Computed values

WRu4Al3 in I4/mmm, -2.25% uniaxial strain along [100] by MS-PBEl => mean density of states in a window of roughly ±0.2 eV centred on EF 0.298 states/eV per atom
WC-type ZrSe in P-6m2 by PBEsol+SOC => mean density of states in a window of roughly ±0.2 eV centred on EF 0.111 states/eV per atom
MoPt3 in Pm-3m by DFT-LDA => mean density of states in a window of roughly ±0.2 eV centred on EF 1.530 states/eV per atom, average Fermi velocity 2.967 10⁵ m/s, largest atomic spin magnetic moment 0.067 μB
MgIr2Ga in Fm-3m by DFT (PBEsol) => mean density of states in a window of roughly ±0.2 eV centred on EF 0.281 states/eV per atom, average Fermi velocity 9.041 10⁵ m/s
In3AlNSb3 in Amm2 by DFT (PBEsol) => mean density of states in a window of roughly ±0.2 eV centred on EF 0.260 states/eV per atom
Pd3Ir3GeSi2 in P-6 by HSE06 hybrid DFT => mean density of states in a window of roughly ±0.2 eV centred on EF 0.474 states/eV per atom
TaRhAu2 in P4/mmm by r2SCAN meta-GGA => mean density of states in a window of roughly ±0.2 eV centred on EF 1.133 states/eV per atom, average Fermi velocity 2.747 10⁵ m/s, isotropically averaged Drude plasma energy 4.403 eV, free-carrier plasma energy in the ab plane 4.357 eV, Drude plasma frequency for light polarized along c 4.494 eV, direction-averaged resistivity scaling figure of merit (ρ0λ) 9.204 10⁻¹⁶ Ω m²
MgNb2Ir3 in P4/mmm by r2SCAN meta-GGA => mean density of states in a window of roughly ±0.2 eV centred on EF 0.750 states/eV per atom, isotropically averaged Drude plasma energy 6.106 eV, free-carrier plasma energy in the ab plane 6.509 eV, Drude plasma frequency for light polarized along c 5.208 eV, direction-averaged resistivity scaling figure of merit (ρ0λ) 8.185 10⁻¹⁶ Ω m², bulk resistivity × MFP, basal plane 7.157 10⁻¹⁶ Ω m²
TiIrPtAu in Pmmm by r2SCAN meta-GGA => mean density of states in a window of roughly ±0.2 eV centred on EF 0.336 states/eV per atom, average Fermi velocity 3.209 10⁵ m/s
Y4AuZn in P4/mmm by SCAN+rVV10 => mean density of states in a window of roughly ±0.2 eV centred on EF 1.301 states/eV per atom
SrZn5 in P6/mmm by r2SCAN meta-GGA => mean density of states in a window of roughly ±0.2 eV centred on EF 0.328 states/eV per atom
TiNbZn2 in P4/mmm by r2SCAN meta-GGA => mean density of states in a window of roughly ±0.2 eV centred on EF 0.615 states/eV per atom, average Fermi velocity 4.183 10⁵ m/s